Calculated properties

AuInSnS3 (Cmcm)
functional: r2SCAN
me* along a: 0.41 m₀
c-axis electron effective mass: 0.52 m₀
effective electron mass in the b direction: 0.56 m₀

Mg3Co3Si8 (F-43m)
functional: r2SCAN
unscreened Drude ħω_p: 2.14 eV
lowest-energy plasmon: 18.80 eV
percentage of solar radiation absorbed by an opaque slab: 48 %
light transmittance τv of a 10 nm layer: 21 %
absorptive part ε2 of the interband dielectric function averaged from 800 to 2500 nm: 22

Ag4SbSe (P4/mmm)
functional: r2SCAN
plasma frequency ωp: 3.66 eV
r.m.s. Fermi speed: 8.30 ×10⁵ m/s
ρ0λ product: 31.2 ×10⁻¹⁶ Ω m²
smallest intraband plasma frequency: 1.92 eV
largest principal plasma frequency: 4.27 eV
ρ × λ (best axis): 23.1 ×10⁻¹⁶ Ω m²

Ba4PdZn3 (Pmm2)
functional: r2SCAN
5p orbital population per Ba atom (occupied states): 6.0
barycentre of the filled part of the Ba 5p band referenced to the Fermi energy: -14.35 eV
4d orbital population per Pd atom (occupied states): 9.7
barycentre of the filled part of the Pd 4d band referenced to the Fermi energy: -2.82 eV
3d orbital population per Zn atom (occupied states): 10
barycentre of the filled part of the Zn 3d band referenced to the Fermi energy: -7.32 eV